First-principles data

[HSE06 hybrid DFT] AgCa₂ (I4/mcm), neutral vacancy on the Ag sublattice (V_Ag), 24-atom supercell, Ag-rich conditions (remark: doubtful: it includes the strain energy of another functional's geometry): E_form = 0.81 eV
[r2SCAN meta-GGA] Ca2Cu3AlGe4 (P-4m2), neutral Ge-on-Cu antisite (8-fold site), 30-atom cell, from the pure elements: E_form = 1.18 eV
[HSE06 hybrid DFT] TiHfN (P3m1), neutral Ti self-interstitial (Tiᵢ), 27 atoms per supercell, pure elements as reference (remark: doubtful: it includes the strain energy of another functional's geometry): E_form = 3.92 eV
[DFT (PBEsol)] SnSiGe₂ (Pm), neutral Ge-on-Si antisite defect (Ge_Si) (next to 4 Ge), 32 atoms per supercell, pure elements as reference: E_form = -0.08 eV
[r2SCAN+SOC] W₅Ti₃ (C2/m), neutral Ti-on-W antisite defect (Ti_W) (next to 4 Ti and 4 W), 24-atom supercell, W-rich conditions: E_form = 0.24 eV
[r2SCAN+D3(BJ)] Cu₃AgSr₂As₄ (P-4m2), neutral vacancy on the As sublattice (V_As) (site 2 of 3), 30 atoms per supercell, pure elements as reference: E_form = 0.73 eV
[r2SCAN meta-GGA] CoCr₃ (Pm-3n), neutral vacancy on the Co sublattice (V_Co), 32-atom supercell, Cr-rich conditions: E_form = 4.04 eV
[PET-OMAD-S (machine-learned potential)] Pt₅IrLa₈ (I-4), neutral Ir-on-Pt antisite defect (Ir_Pt) (site 2 of 2), 28 atoms per supercell, pure elements as reference: E_form = 0.70 eV
[DFT (PBEsol)] Y₄AsP₂ (P2₁/m), neutral vacancy on the P sublattice (V_P), 28 atoms per supercell, pure elements as reference: E_form = 3.91 eV
[HSE06 hybrid DFT] MgRuAs (Pnma), neutral As vacancy, 24-atom cell, from the pure elements (remark: doubtful: it includes the strain energy of another functional's geometry): E_form = 3.01 eV
[HSE06 hybrid DFT] PdNi2Ag3In9 (P3m1), neutral In vacancy (next to 3 Ag, 6 In, 1 Ni and 1 Pd), 45-atom cell, from the pure elements (remark: doubtful: it includes the strain energy of another functional's geometry): E_form = 1.16 eV
[DFT (PBEsol)] IrZrAs (P31m), neutral As-on-Ir antisite defect (As_Ir), 27 atoms per supercell, pure elements as reference: E_form = 1.67 eV
[r2SCAN+rVV10] VZrO₄ (C2/m), neutral Ar interstitial defect (Arᵢ), 36 atoms per supercell, pure elements as reference (remark: doubtful: it includes the strain energy of another functional's geometry): E_form = 0.89 eV
[HSE06 hybrid DFT] Al₁₁RhLa (P-1), neutral La-on-Al antisite defect (La_Al) (next to 12 Al, 1 La and 1 Rh), 26 atoms per supercell, pure elements as reference (remark: doubtful: it includes the strain energy of another functional's geometry): E_form = 0.43 eV
[OFR2] AgAuZrMg (F-43m), neutral Ag-on-Mg antisite defect (Ag_Mg), 32 atoms per supercell, pure elements as reference (remark: doubtful: it includes the strain energy of another functional's geometry): E_form = 0.69 eV
[optB88-vdW] MoAl12 (Im-3), neutral Al interstitial, 52-atom cell, Mo-rich (remark: doubtful: it includes the strain energy of another functional's geometry): E_form = 2.24 eV